Calculated properties

first transition state in the aqueous cleavage of the Hf-O bond of HfF3-OSi(OH)3 (a cluster model of a silicate of Hf) by HCl, 3 further explicit waters, etchant at 1 mol/L, its parts already together, a path on which the metal first binds the new group; at this point: Hf-Cl forms by ωB97M-V/SMD//B3LYP-D4 → Wiberg bond index (WBI) for the Hf-O bond to the departing group 0.36, partial charge on the central Hf from IAO population analysis 1.91 e, net atomic charge of the leaving O from IAO population analysis -0.85 e, Wiberg bond index of the forming Hf–Cl bond 0.15
first transition state in the aqueous cleavage of the Hf-O bond of Hf(OH)3-OHf(OH)3 (a cluster model of HfO2) by acetic acid, 3 further explicit waters, etchant at 1 mol/L, a path on which the metal first binds the new group; at this point: Hf-O forms by ωB97M-V/SMD//B3LYP-D4 → Wiberg bond index (WBI) for the Hf-O bond to the departing group 0.45, partial charge on the central Hf from IAO population analysis 1.76 e, net atomic charge of the leaving O from IAO population analysis -0.82 e, Wiberg bond index of the forming Hf–O bond 0.05
first transition state of Hf-O bond breaking in the wet etching of HfO$_{2}$ by aqueous HF$_{2}$⁻ (cluster model Hf(OH)$_{3}$-OHf(OH)$_{3}$), 3 further explicit waters, etchant at 1 mol/L, a path on which the metal first binds the new group; at this point: Hf-F forms by ωB97M-V/SMD//B3LYP-D4 → Wiberg bond index (WBI) for the Hf-O bond to the departing group 0.93, partial charge on the central Hf from IAO population analysis 1.83 e, net atomic charge of the leaving O from IAO population analysis -0.85 e, Wiberg bond index of the forming Hf–F bond 0.07